Calculated properties

crystal & space group & case & functional & remark & result \\
\hline
defect chalcopyrite CdGa2Te4 & - & uniaxially strained by -1.5% along [001] & SevenNet-0 (machine-learned potential) & - & elastic strain energy 0.475 meV per atom; uniaxial stress σ (positive in tension) -0.296 GPa \\
ScAlN2 & P3m1 & +1.5% uniaxial deformation along [0001], cell otherwise fixed & GGA-PBEsol & - & elastic strain energy 1.524 meV per atom; uniaxial stress σ (positive in tension) 2.657 GPa \\
B2 VRu & Pm-3m & -1% equibiaxial strain in (001) & SevenNet-l3i5 (machine-learned potential) & - & elastic strain energy 2.072 meV per atom; avg. in-plane stress (+ = tension) -2.381 GPa \\
CoFe & Cmm2 & +4.5% (010) biaxial strain, out-of-plane dimension fixed & WC & doubtful: it includes the strain energy of another functional's geometry & elastic strain energy 48.01 meV per atom \\
α-Sn2P2O7 & P21/c & +1.5% biaxial strain in the (001) plane & GGA-PBEsol & - & elastic strain energy 1.147 meV per atom; avg. in-plane stress (+ = tension) 1.170 GPa \\
SnSi3O8 & Cmmm & -2.4% uniaxial deformation along [001], cell otherwise fixed & rigid-ion Morse (force field) & - & elastic strain energy 9.496 meV per atom; uniaxial stress σ (positive in tension) -14.29 GPa \\
GeSi2N4 & Pm & sheared by +2.25% between the [001] and [010] axes & PET-MAD-S 1.6 (machine-learned potential) & - & elastic strain energy 1.639 meV per atom; shearing stress (τ) 2.119 GPa \\
TiHf2NbO8 & Pmmm & +2.4% (100) biaxial strain, out-of-plane dimension fixed & SevenNet-0 (machine-learned potential) & - & elastic strain energy 17.30 meV per atom; avg. in-plane stress (+ = tension) 8.912 GPa \\
PtNiS2 & Pmmm & +3% equibiaxial strain in (001) & GGA-PBEsol & - & elastic strain energy 13.93 meV per atom; avg. in-plane stress (+ = tension) 4.526 GPa \\
WMoS2Se2 & P3m1 & -3.6% (0001) biaxial strain, out-of-plane dimension fixed & PBE+D3(BJ) & - & elastic strain energy 42.87 meV per atom; avg. in-plane stress (+ = tension) -11.02 GPa \\
NbW2Mo3 & C2/m & +0.8% biaxial strain in the (001) plane & PET-MAD-S 1.6 (machine-learned potential) & - & elastic strain energy 2.191 meV per atom; avg. in-plane stress (+ = tension) 2.703 GPa \\
Al5Ga3Te4Se4 & - & sheet, ε_biax = -0.8% in plane & GGA-PBEsol & - & elastic strain energy 1.290 meV per atom; avg. in-plane σ_2D (tension > 0) -0.682 N/m \\
BaTiO2S & Pmm2 & -0.8% biaxial strain in the (010) plane & MACE-MPA-0+D3(BJ) (machine-learned potential) & - & elastic strain energy 1.272 meV per atom; avg. in-plane stress (+ = tension) -1.482 GPa \\
Cd5Hg3Te8 & Pm & -1.5% biaxial strain in the (010) plane & Stillinger-Weber (force field) & - & elastic strain energy 3.396 meV per atom; avg. in-plane stress (+ = tension) -1.077 GPa \\
Mn2GaAlGe2 & P4mm & -2.4% equibiaxial strain in (110) & MACE-MPA-0 (machine-learned potential) & - & elastic strain energy 12.12 meV per atom; avg. in-plane stress (+ = tension) -5.625 GPa \\
LaCeCu2Sn2 & P-3m1 & +3% biaxial strain in the (11-20) plane & MACE-MPA-0 (machine-learned potential) & - & elastic strain energy 13.99 meV per atom; avg. in-plane stress (+ = tension) 2.903 GPa \\